1. trigonal Mo2N6Pd2Ta5(0001) [P3m1]: r2SCAN (remark: on the second side of (0001), next to Pd) DFT-r2SCAN reaction barrier for H2 dissociation from the adsorbed molecular precursor 0.19 eV, energy of the H2 dissociation transition state with the r2SCAN functional -0.08 eV, DFT-r2SCAN energy of side-by-side H2 dissociation products -0.76 eV
2. Li12O4ICl3 [Im-3m], (110) surface: r2SCAN surface energy σ 0.67 J m⁻²
3. tetragonal BiO4Sc [P4/m]: r2SCAN net spin moment 0.00 μ_B/atom
4. SiO2 [I-42d], (100) surface: r2SCAN (remark: may be polar) surface energy σ 1.71 J m⁻²; vs measured: SiO2 (phase not stated): mean surface energy = 0.2577 J/m² (powder, filler surface in air, sum of dispersion and polar components, gravimetric wetting measurement)